DFT-r2SCAN run on amorphous In-Zn oxide (In:Zn = 2:1), O atom (bonded to 3 In and 1 Zn; 2.77 Å from the defect) at interstitial H (charge -1; as H on metal; nearest metals Zn at 1.9 Å, In at 2.0 Å, Zn at 2.1 Å, Zn at 2.8 Å and In at 3.3 Å) (remark: not checked against measurements; a learned potential made the glass; usually not the lowest form at this charge; without the cell's charged background, about 0.2 eV higher per unit of positive charge; with the core hole its sign may differ) finished: initial-state O 1s binding energy relative to the average for oxygen in the defect-free film = -0.24 eV, initial-state ΔBE(O 1s) vs. the same atom without the defect = -0.21 eV
DFT-r2SCAN run on a-In–Ga–Zn–O with cation ratio In:Ga:Zn = 3:2:1, O atom (bonded to 3 In and 1 Zn; 3.64 Å from the defect) at an O vacancy with one H 2.8 Å away (charge -1; as H on metal; the missing O was bonded to 4 In; the metals nearest to the vacant site are In at 1.7 Å, In at 2.0 Å, In at 2.2 Å, In at 2.4 Å and Ga at 3.4 Å) (remark: not checked against measurements; a learned potential made the glass; it may ionize in a larger cell; metals trap two of the electrons, and in HSE06 such forms are almost never as stable as charge +1; without the cell's charged background, about 0.2 eV higher per unit of positive charge; with the core hole its sign may differ) finished: initial-state O 1s binding energy relative to the average for oxygen in the defect-free film = -0.42 eV, initial-state ΔBE(O 1s) vs. the same atom without the defect = -0.17 eV
DFT-r2SCAN run on amorphous In-Ga mixed oxide with a molar In-to-Ga ratio of 1:2, O atom (neighbours Ga at 1.94 Å (which has 5 O), In at 2.20 Å (6 O), In at 2.22 Å (5 O), In at 2.46 Å (5 O); 1.55 Å from the defect) at an O vacancy (charge 0; the missing O was bonded to 2 In and 1 Ga; nearest metals Ga at 1.6 Å, In at 1.7 Å, In at 2.7 Å, In at 2.9 Å and Ga at 3.4 Å) (remark: not checked against measurements; a learned potential made the glass; with the core hole its sign may differ) finished: initial-state O 1s binding energy relative to the average for oxygen in the defect-free film = -0.05 eV, initial-state ΔBE(O 1s) vs. the same atom without the defect = 0.62 eV
DFT-r2SCAN run on amorphous Ga-Zn mixed oxide with a molar Ga-to-Zn ratio of 2:1, O atom (bonded to 1 Ga and 2 Zn; 2.76 Å from the defect) at an O vacancy holding two H (charge +2; as one H on metal and a hydroxyl; the missing O was bonded to 2 Ga and 2 Zn; nearest metals Ga at 1.7 Å, Ga at 2.3 Å, Zn at 2.4 Å, Zn at 2.5 Å and Ga at 3.5 Å) (remark: not checked against measurements; a learned potential made the glass; without the cell's charged background, about 0.2 eV higher per unit of positive charge; with the core hole its sign may differ) finished: initial-state O 1s binding energy relative to the average for oxygen in the defect-free film = -0.28 eV, initial-state ΔBE(O 1s) vs. the same atom without the defect = 0.03 eV
DFT-r2SCAN run on amorphous Ga-Zn mixed oxide with a molar Ga-to-Zn ratio of 1:2, O atom (neighbours Zn at 1.89 Å (which has 3 O), Zn at 1.95 Å (5 O), Zn at 1.98 Å (5 O); 3.06 Å from the defect) at interstitial H (charge -1; as H on metal; nearest metals Zn at 1.6 Å, Zn at 1.6 Å, Ga at 3.0 Å, Zn at 3.5 Å and Zn at 3.6 Å) (remark: not checked against measurements; a learned potential made the glass; usually not the lowest form at this charge; includes a lasting rearrangement of the glass; without the cell's charged background, about 0.2 eV higher per unit of positive charge; with the core hole its sign may differ) finished: initial-state O 1s binding energy relative to the average for oxygen in the defect-free film = -0.73 eV, initial-state ΔBE(O 1s) vs. the same atom without the defect = -0.64 eV
DFT-r2SCAN run on a-In–Ga–Zn–O with cation ratio In:Ga:Zn = 2:3:1, O atom (bonded to 1 In and 3 Ga; 3.56 Å from the defect) at an O vacancy (charge +2; the missing O was bonded to 2 In and 2 Ga; nearest metals Ga at 2.2 Å, In at 2.4 Å, In at 2.5 Å, Ga at 3.0 Å and Ga at 3.3 Å) (remark: not checked against measurements; a learned potential made the glass; without the cell's charged background, about 0.2 eV higher per unit of positive charge; with the core hole its sign may differ) finished: initial-state O 1s binding energy relative to the average for oxygen in the defect-free film = 0.47 eV, initial-state ΔBE(O 1s) vs. the same atom without the defect = 0.03 eV
DFT-r2SCAN run on amorphous In-Ga-Zn oxide (In:Ga:Zn = 1:4:1), O atom (bonded to 2 Ga and 1 Zn; 2.93 Å from the defect) at an O vacancy holding two H (charge +2; as one H on metal and a hydroxyl; the missing O was bonded to 3 Ga; nearest metals Ga at 1.5 Å, Zn at 2.9 Å, Ga at 3.0 Å, Ga at 3.0 Å and Ga at 3.0 Å) (remark: not checked against measurements; a learned potential made the glass; includes a lasting rearrangement of the glass; without the cell's charged background, about 0.2 eV higher per unit of positive charge; with the core hole its sign may differ) finished: initial-state O 1s binding energy relative to the average for oxygen in the defect-free film = -0.23 eV, initial-state ΔBE(O 1s) vs. the same atom without the defect = -0.18 eV
DFT-r2SCAN run on amorphous Ga-Zn mixed oxide with a molar Ga-to-Zn ratio of 1:5, O atom (neighbours Zn at 1.95 Å (which has 4 O), Zn at 1.97 Å (4 O), Zn at 1.99 Å (4 O), Zn at 2.01 Å (4 O); 2.16 Å from the defect) at an O vacancy (charge +2; the missing O was bonded to 4 Zn; nearest metals Zn at 2.1 Å, Zn at 2.4 Å, Zn at 2.5 Å, Zn at 2.5 Å and Zn at 3.0 Å) (remark: not checked against measurements; a learned potential made the glass; without the cell's charged background, about 0.2 eV higher per unit of positive charge; with the core hole its sign may differ) finished: initial-state O 1s binding energy relative to the average for oxygen in the defect-free film = 0.35 eV, initial-state ΔBE(O 1s) vs. the same atom without the defect = 0.74 eV
DFT-r2SCAN run on amorphous Ga-Zn oxide (Ga:Zn = 5:1), O atom (bonded to 4 Ga; to 3 Ga without the defect; 2.90 Å from the defect) at an O vacancy with one H 2.9 Å away (charge -1; as H on metal; the missing O was bonded to 3 Ga; the metals nearest to the vacant site are Ga at 1.6 Å, Ga at 1.6 Å, Ga at 2.1 Å, Ga at 3.4 Å and Ga at 3.4 Å) (remark: not checked against measurements; a learned potential made the glass; metals trap two of the electrons; without the cell's charged background, about 0.2 eV higher per unit of positive charge; with the core hole its sign may differ) finished: initial-state O 1s binding energy relative to the average for oxygen in the defect-free film = 0.24 eV, initial-state ΔBE(O 1s) vs. the same atom without the defect = -0.01 eV
DFT-r2SCAN run on amorphous In-Ga-Zn oxide (In:Ga:Zn = 2:1:3), O atom (bonded to 1 In and 2 Zn; 2.97 Å from the defect) at interstitial H (charge +1; as a hydroxyl; nearest metals Zn at 2.4 Å, In at 2.7 Å, In at 2.7 Å, Zn at 2.9 Å and Zn at 3.0 Å) (remark: not checked against measurements; a learned potential made the glass; without the cell's charged background, about 0.2 eV higher per unit of positive charge; with the core hole its sign may differ) finished: initial-state O 1s binding energy relative to the average for oxygen in the defect-free film = -0.19 eV, initial-state ΔBE(O 1s) vs. the same atom without the defect = 0.09 eV
DFT-r2SCAN run on reduced-density amorphous InGaZnO4 (ρ = 5.24 g cm⁻³), O atom (bonded to 1 In and 2 Ga; 2.51 Å from the defect) at an O vacancy holding one H (charge -1; as H on metal; the missing O was bonded to 1 In, 1 Ga and 1 Zn; nearest metals Ga at 1.5 Å, Zn at 1.7 Å, In at 2.3 Å, Zn at 3.0 Å and Zn at 3.3 Å) (remark: not checked against measurements; a learned potential made the glass; it may ionize in a larger cell; metals trap two of the electrons, and in HSE06 such forms are almost never as stable as charge +1; without the cell's charged background, about 0.2 eV higher per unit of positive charge; with the core hole its sign may differ) finished: initial-state O 1s binding energy relative to the average for oxygen in the defect-free film = 0.37 eV, initial-state ΔBE(O 1s) vs. the same atom without the defect = -0.06 eV
DFT-r2SCAN run on amorphous Ga-Zn mixed oxide with a molar Ga-to-Zn ratio of 1:1, O atom (bonded to 2 Ga and 1 Zn; 3.22 Å from the defect) at an O vacancy holding one H (charge +1; as H on metal; the missing O was bonded to 1 Ga and 2 Zn; nearest metals Zn at 2.0 Å, Ga at 2.1 Å, Zn at 2.3 Å, Ga at 2.9 Å and Ga at 3.2 Å) (remark: not checked against measurements; a learned potential made the glass; without the cell's charged background, about 0.2 eV higher per unit of positive charge; with the core hole its sign may differ) finished: initial-state O 1s binding energy relative to the average for oxygen in the defect-free film = -0.13 eV, initial-state ΔBE(O 1s) vs. the same atom without the defect = 0.20 eV
DFT-r2SCAN run on amorphous In-Zn mixed oxide with a molar In-to-Zn ratio of 5:1, O atom (bonded to 3 In; 2.35 Å from the defect) at interstitial H (charge +1; as a hydroxyl; nearest metals Zn at 2.3 Å, In at 2.4 Å, In at 2.4 Å, In at 2.6 Å and In at 3.7 Å) (remark: not checked against measurements; a learned potential made the glass; without the cell's charged background, about 0.2 eV higher per unit of positive charge; with the core hole its sign may differ) finished: initial-state O 1s binding energy relative to the average for oxygen in the defect-free film = 0.18 eV, initial-state ΔBE(O 1s) vs. the same atom without the defect = 0.17 eV
DFT-r2SCAN run on a-In–Ga–Zn–O with cation ratio In:Ga:Zn = 1:3:6, O atom (bonded to 4 Zn; 3.06 Å from the defect) at an O vacancy holding one H (charge -1; as H on metal; the missing O was bonded to 1 In, 1 Ga and 2 Zn; nearest metals Zn at 1.5 Å, Ga at 1.7 Å, Zn at 2.0 Å, In at 2.6 Å and Ga at 3.5 Å) (remark: not checked against measurements; a learned potential made the glass; metals trap two of the electrons, and in HSE06 such forms are almost never as stable as charge +1; without the cell's charged background, about 0.2 eV higher per unit of positive charge; with the core hole its sign may differ) finished: initial-state O 1s binding energy relative to the average for oxygen in the defect-free film = 0.31 eV, initial-state ΔBE(O 1s) vs. the same atom without the defect = 0.14 eV
DFT-r2SCAN run on a-In–Ga–Zn–O with cation ratio In:Ga:Zn = 10:1:1, O atom (bonded to 4 In; 3.25 Å from the defect) at interstitial H (charge -1; as a hydroxyl; nearest metals In at 2.7 Å, In at 2.8 Å, In at 2.8 Å, In at 3.0 Å and In at 3.0 Å) (remark: not checked against measurements; a learned potential made the glass; metals trap two of the electrons, and in HSE06 such forms are almost never as stable as charge +1; includes a lasting rearrangement of the glass; without the cell's charged background, about 0.2 eV higher per unit of positive charge; with the core hole its sign may differ) finished: initial-state O 1s binding energy relative to the average for oxygen in the defect-free film = 0.33 eV, initial-state ΔBE(O 1s) vs. the same atom without the defect = 0.01 eV